First-principles data

| Formula | Case | Theory | Remark | Result |
|---|---|---|---|---|
| hydroxylated α-cristobalite SiO2(101) (4.9 single silanols/nm²) | reaction O-H* + Ru(PhEt)(Et-chd) → O-Ru(PhEt)(Et-chd·H)* (Ru(PhEt)(Et-chd) = (1-ethyl-1,4-cyclohexadiene)(ethylbenzene)ruthenium), 1.63 nm² cell | optB88-vdW//r2SCAN+rVV10 | r2SCAN+rVV10 missed its lab check on barriers; a lower path may exist | activation barrier (from the adsorbed state) 0.88 eV; transition-state energy (relative to the separated reactants) -0.28 eV |
| amorphous HfO2 with 6.7 OH/nm² | reaction [C6H6N]* + Hf(OiPr)4 → OiPr* + [C6H6N]Hf(OiPr)3 (Hf(OiPr)4 = tetraisopropoxohafnium) at a full inhibitor layer of aniline (bound by aniline + OH* → C6H6N* + H2O; 4.2 per nm²), 1.19 nm² cell | rev-vdW-DF2//r2SCAN+rVV10 | not checked against measurements; crowded by its periodic images; from a constrained structure, not a true saddle; one patch of a glass that a learned potential made | activation barrier (from the adsorbed state) 1.85 eV |